Computed values

Crystal & Space group & Case & measured & Theory & Remark & Result \\
\hline
orthorhombic MgSnN$_2$(320) surface & - & - & - & r2SCAN & may be polar & surface energy per unit area 1.88 J/m2 \\
Lu$_3$BiMo$_2$O$_{12}$ & P$\bar{1}$ & - & - & r2SCAN+U & - & bulk modulus 111 GPa \\
MgBeSi & F$\bar{4}$3m & - & - & r2SCAN & - & V/N 15.0 Å^3/atom \\
CrTiN$_2$ & I4$_1$/amd & - & - & r2SCAN & - & maximum local magnetic moment 2.28 μ_B; magnetisation μ$_{0M}$ 0.71 T; magnitude of the spin polarization at the Fermi level 21 %; min(E$_{non}$-FM) − E$_{FM}$ 61 meV per magnetic atom \\
Al$_3$Te$_5$ & P2$_1$/c & - & - & r2SCAN & - & calculated E$_g$^dir 1.00 eV \\
TaWCuAl$_5$ & Pmm2 & - & - & r2SCAN & - & calculated band gap 0.00 eV \\
Cu$_2$TiSe$_3$ & Pmmn & - & - & r2SCAN+rVV10 & - & magnetization M 0.00 μB/atom \\
LiY2AlB8 & Amm2 & (120) surface & - & r2SCAN & - & surface energy per unit area 2.00 J/m2 \\
HfOS & Pnma & - & - & r2SCAN+rVV10 & - & bulk modulus 113 GPa \\
BiTiF7 & P21 & - & - & r2SCAN, of the electrons alone, at long wavelengths & - & optical birefringence 0.019; refractive index 1.682 \\
NaTa$_3$Ir$_3$CuSnGeSb$_2$ & R3m & temperature: 300 & - & Boltzmann equation in PET-MAD, on a structure that the potential relaxed and DFT didn't & - & Tr(κ$_L$)/3 at 300 K (BTE, ML interatomic potential) 5.61 W/m-K; κ$_L$ along the highest-κ$_L$ direction (BTE, MLIP, 300 K) 7.45 W/m-K; smallest eigenvalue of κ$_{lat}$ (ML potential, phonon BTE, T = 300 K) 1.93 W/m-K; anisotropy factor κ$_{lat}$(max)/κ$_{lat}$(min) at T = 300 K from the BTE with MLIP force constants 3.87; average isotopically pure lattice thermal conductivity at 300 K (BTE, machine-learning potential) 5.64 W/m-K; mean frequency-normalised phonon linewidth at 300 K from MLIP-based Boltzmann transport 0.73 % \\
Li3Y13O10N6 & P4/mmm & compare: mixture & - & PBEsol & - & PBEsol band gap 0.00 eV \\
V2Fe4GeSi & P4/mmm & - & - & r2SCAN & - & maximum local magnetic moment 1.64 μ_B; magnetisation μ$_{0M}$ 0.00 T; magnitude of the spin polarization at the Fermi level 0.00 % \\
C15 GdCo$_2$ & - & - & - & r2SCAN & - & formation enthalpy -0.08 eV atom⁻¹ \\
Ag$_2$HgSiTe$_4$ & Pmn2$_1$ & - & - & r2SCAN & - & κ$_L$ along the highest-κ direction at 300 K (r2SCAN, BTE) 0.55 W/m-K \\
Sr$_3$SnI$_2$ & Fddd & - & - & AMSET without the carriers' screening of phonons (r2SCAN's bands fitted to HSE06's, with spin-orbit coupling) & - & ratio of POP to total scattering rate for electrons in the pristine crystal at T = 900 K 95 %; n-type power factor anisotropy at 900 K (AMSET, best-axis peak over worst-axis value at the same doping) 1.3; n-type PF_max at 900 K (AMSET, best axis) 15.1 μW/(cm K²); electron conductivity σ$_n$ at 900 K (10¹⁹ electrons/cm³, AMSET) 21 S/cm; AMSET-calculated mobility at 900 K for an electron concentration of 10¹⁹ cm⁻³ 13 cm²/(V s) \\
Hf$_2$Ti$_3$GeO$_{12}$ & P$\bar{1}$ & - & - & r2SCAN & - & magnetization M 0.00 μB/atom \\
CuNi$_3$O$_7$ & P$\bar{1}$ & - & - & r2SCAN & - & theoretical density 5.16 g/cm^3; ΔE vs. competing phases 63 meV atom⁻¹; cohesive energy 4.25 eV atom⁻¹ \\
LaFeSi$_3$ & I4mm & - & - & r2SCAN & - & defect-free London length λ$_L$ calculated with r2SCAN, including the spin-orbit correction if any 66 nm; coherence length ξ of the defect-free superconductor from r2SCAN, with any correction for spin-orbit interaction 3887 nm; λ$_{ep}$⟨(ħω)²⟩ in r²SCAN, including any correction for spin–orbit coupling 258 meV²; ω$_{log}$ (r2SCAN, with any SOC correction) 23.5 meV \\
BOF & Pbca & - & B3O3F3 (phase not stated): formation enthalpy -2454 kJ/mol (298.15 K, solution calorimetry) & r2SCAN & - & formation enthalpy -2.76 eV atom⁻¹ \\
HfSn$_2$S$_4$ & Pbam & - & - & r2SCAN+rVV10 & - & formation enthalpy -1.05 eV atom⁻¹ \\
Th$_5$Sn$_3$B & P6$_3$/mcm & spin-orbit: if heavy & - & the bands' velocities (r2SCAN, with PBEsol's spin-orbit correction) & - & plasma frequency (r2SCAN, with any SOC correction) 2.19 eV \\
Sc$_2$MgC$_4$ & P2/m & - & - & r2SCAN & - & V/N 12.2 Å^3/atom \\
PbHfSe3 & Pnma & temperature: 300 & - & Boltzmann equation in r2SCAN+rVV10 & - & κ$_l$,avg (300 K, phonon BTE, r2SCAN) 1.20 W/m-K; smallest principal value of the lattice thermal conductivity tensor at 300 K from the Boltzmann transport equation with r²SCAN 0.50 W/m-K; ratio of largest to smallest principal lattice thermal conductivity at 300 K from the phonon Boltzmann equation at the r²SCAN level 4.85; average phonon linewidth-to-frequency ratio at 300 K from the Boltzmann transport equation with r2SCAN 2.70 %; ratio of coherence conductivity κ$_c$ to total lattice thermal conductivity κ$_L$ at 300 K (BTE with the r2SCAN functional) 8.51 % \\